Computed values

lithium tantalate (LiTaO3) (space group #127) by DFT-PBEsol => energy relative to the R3c phase 90.59 meV atom⁻¹